DFT results

Within HSE06 ΔSCF on r2SCAN+rVV10 geometries, a Ti atom (in C8H20N2Ti; bonded to 2 N, and to 2 O of the surface) of the adsorbed product of the step O-H* + O-Ti(NEt2)3* → (O)2Ti(NEt2)2* + HNEt2 (earlier: Ti(NEt2)4 binds at O-H and loses NEt2 as HNEt2) on hydroxylated anatase TiO$_{2}$(001) at a terminal OH coverage of 4.7 nm⁻² (adsorbate coverage of 0.78 per nm²) (remark: its lab check passed, but had no case like this; the real surface's full reconstruction is left out; its calibration, in a metal, may not carry over; the product may have lower forms; less sure for a transition metal in a compound) is found to have a Ti 2p3/2 BE (vs. E$_{vac}$ of the adsorbate-free surface, one-point calibration to experiment) of 461.93 eV.